DFT results

According to r2SCAN, FeNi3 [Pmmn, #59] has a total magnetic moment per atom of 1.25 μB/atom. Measurements on FeNi3 (Cu3Au type, Pm-3m) find a saturation moment per atom of 1.2 μB (ordered, approximate).